Calculated properties

ZnAu₂Ni (space group No. 47) by PBEsol+DMFT -> maximum PM-phase persistent d-shell moment 0.254 μ_B, largest unscreened (instantaneous) d-shell local moment 0.974 μ_B, mass enhancement factor 1.747
NiSn (space group Pm-3m) by PBEsol+DMFT -> maximum PM-phase persistent d-shell moment 0.041 μ_B, largest unscreened (instantaneous) d-shell local moment 0.928 μ_B, mass enhancement factor 1.192
TiHf₂C₂ (space group No. 166) by PBEsol+DMFT -> maximum PM-phase persistent d-shell moment 0.074 μ_B, largest unscreened (instantaneous) d-shell local moment 1.507 μ_B, mass enhancement factor 1.017
delafossite AlCuO₂ (space group No. 166) by PBEsol+DMFT -> maximum PM-phase persistent d-shell moment 0.005 μ_B, largest unscreened (instantaneous) d-shell local moment 0.364 μ_B
CoCuPd8 (space group Cmmm) by PBEsol+DMFT -> maximum PM-phase persistent d-shell moment 1.932 μ_B, largest unscreened (instantaneous) d-shell local moment 2.031 μ_B
V2Ru3Zn (space group P4/mmm) by PBEsol+DMFT -> maximum PM-phase persistent d-shell moment 0.159 μ_B, largest unscreened (instantaneous) d-shell local moment 1.784 μ_B, mass enhancement factor 1.230
Cu₂NiCo (space group No. 119) by PBEsol+DMFT -> maximum PM-phase persistent d-shell moment 1.465 μ_B, largest unscreened (instantaneous) d-shell local moment 1.776 μ_B, mass enhancement factor 5.758
MnSnF6 (space group P-1) by PBEsol+DMFT -> maximum PM-phase persistent d-shell moment 4.903 μ_B, largest unscreened (instantaneous) d-shell local moment 4.913 μ_B
CuPSe (space group No. 31) by PBEsol+DMFT -> maximum PM-phase persistent d-shell moment 0.008 μ_B, largest unscreened (instantaneous) d-shell local moment 0.482 μ_B, mass enhancement factor 1.007
Cu₂Ni₃ (space group No. 166), at 8 GPa by PBEsol+DMFT -> maximum PM-phase persistent d-shell moment 0.289 μ_B, largest unscreened (instantaneous) d-shell local moment 1.024 μ_B, mass enhancement factor 2.056
Fe₂Pb₂OS₂F₂ (space group No. 139), -2% biaxial strain in the (001) plane by PBEsol+DMFT -> maximum PM-phase persistent d-shell moment 3.755 μ_B, largest unscreened (instantaneous) d-shell local moment 3.792 μ_B
SnTi₂ (space group No. 189) by PBEsol+DMFT -> maximum PM-phase persistent d-shell moment 0.305 μ_B, largest unscreened (instantaneous) d-shell local moment 1.704 μ_B, mass enhancement factor 1.298
IrPd₇ (space group No. 225) by PBEsol+DMFT -> maximum PM-phase persistent d-shell moment 0.070 μ_B, largest unscreened (instantaneous) d-shell local moment 0.723 μ_B, mass enhancement factor 1.099
ilmenite-type TiMgO₃ by PBEsol+DMFT -> maximum PM-phase persistent d-shell moment 0.012 μ_B, largest unscreened (instantaneous) d-shell local moment 1.167 μ_B
CrP (space group No. 63) by PBEsol+DMFT -> maximum PM-phase persistent d-shell moment 0.330 μ_B, largest unscreened (instantaneous) d-shell local moment 1.909 μ_B, mass enhancement factor 1.336
Al₂Ru₇ (space group No. 164) by PBEsol+DMFT -> maximum PM-phase persistent d-shell moment 0.897 μ_B, largest unscreened (instantaneous) d-shell local moment 1.759 μ_B, mass enhancement factor 1.680
CuScBiCrO6 (space group Cm) by PBEsol+DMFT -> maximum PM-phase persistent d-shell moment 2.142 μ_B, largest unscreened (instantaneous) d-shell local moment 2.498 μ_B
V₂MgO₅ (space group No. 63) by PBEsol+DMFT -> maximum PM-phase persistent d-shell moment 1.016 μ_B, largest unscreened (instantaneous) d-shell local moment 1.593 μ_B
Zn₄WTi (space group No. 123) by PBEsol+DMFT -> maximum PM-phase persistent d-shell moment 0.378 μ_B, largest unscreened (instantaneous) d-shell local moment 1.742 μ_B, mass enhancement factor 1.284
SnZnCo₂ (space group No. 225), +2.4% biaxial strain in the (110) plane by PBEsol+DMFT -> maximum PM-phase persistent d-shell moment 0.305 μ_B, largest unscreened (instantaneous) d-shell local moment 1.373 μ_B, mass enhancement factor 1.715
CuNiRhZr (space group No. 47) by PBEsol+DMFT -> maximum PM-phase persistent d-shell moment 0.036 μ_B, largest unscreened (instantaneous) d-shell local moment 1.176 μ_B, mass enhancement factor 1.073
CdI2-type VI₂, +3% uniaxial strain along [1-100] by PBEsol+DMFT -> maximum PM-phase persistent d-shell moment 3.024 μ_B, largest unscreened (instantaneous) d-shell local moment 3.112 μ_B
MoTaSi (space group No. 189) by PBEsol+DMFT -> maximum PM-phase persistent d-shell moment 0.094 μ_B, largest unscreened (instantaneous) d-shell local moment 1.708 μ_B, mass enhancement factor 1.071
AlCr₃ (space group No. 225) by PBEsol+DMFT -> maximum PM-phase persistent d-shell moment 1.522 μ_B, largest unscreened (instantaneous) d-shell local moment 2.584 μ_B, mass enhancement factor 2.885
full-Heusler TaFe2Al (space group Fm-3m) by PBEsol+DMFT -> maximum PM-phase persistent d-shell moment 0.057 μ_B, largest unscreened (instantaneous) d-shell local moment 1.616 μ_B
TaMoN2 (space group Pmma) by PBEsol+DMFT -> maximum PM-phase persistent d-shell moment 0.108 μ_B, largest unscreened (instantaneous) d-shell local moment 1.642 μ_B, mass enhancement factor 1.083
RhScTe (space group No. 216) by PBEsol+DMFT -> maximum PM-phase persistent d-shell moment 0.016 μ_B, largest unscreened (instantaneous) d-shell local moment 1.102 μ_B
CrVMoWC₂ (space group No. 99), on the lattice of NbMoVCrC2 by PBEsol+DMFT -> maximum PM-phase persistent d-shell moment 0.169 μ_B, largest unscreened (instantaneous) d-shell local moment 1.923 μ_B, mass enhancement factor 1.162
IrRu₂ (space group No. 187) by PBEsol+DMFT -> maximum PM-phase persistent d-shell moment 0.094 μ_B, largest unscreened (instantaneous) d-shell local moment 1.589 μ_B
Al₂Co₂Si (space group No. 12) by PBEsol+DMFT -> maximum PM-phase persistent d-shell moment 0.109 μ_B, largest unscreened (instantaneous) d-shell local moment 1.314 μ_B, mass enhancement factor 1.269
ThCr2Si2-type Ni₂LaAs₂, -0.75% biaxial strain in the (001) plane by PBEsol+DMFT -> maximum PM-phase persistent d-shell moment 0.051 μ_B, largest unscreened (instantaneous) d-shell local moment 0.979 μ_B, mass enhancement factor 1.192
Ti3Te2 (space group I4/mmm) by PBEsol+DMFT -> maximum PM-phase persistent d-shell moment 0.233 μ_B, largest unscreened (instantaneous) d-shell local moment 1.675 μ_B, mass enhancement factor 1.245